DFT results

At the r2SCAN level, intermetallic Ca₃Rh₂Bi₃ (Cmcm) shows a theoretical density of 7.75 g cm⁻³, a decomposition energy (negative if stable) of 35 meV per atom, an atomization energy per atom of 3.70 eV per atom and a DOS(E_F) of 0.47 per eV per atom.
According to r2SCAN+D4, the terbium bismuth selenide TbBiSe₃ (R3m) has a theoretical density of 6.94 g cm⁻³ and a decomposition energy (negative if stable) of 38 meV per atom.
According to r2SCAN, the strontium scandium chromium oxide Sr₃ScCrO₆ (R3̄c) has a theoretical density of 5.11 g cm⁻³, a decomposition energy (negative if stable) of -52 meV per atom and an atomization energy per atom of 5.87 eV per atom.
At the r2SCAN+rVV10 level, Gd(SH)S (P21/c) shows a theoretical density of 4.69 g cm⁻³, a decomposition energy (negative if stable) of 20 meV per atom and an atomization energy per atom of 4.74 eV per atom.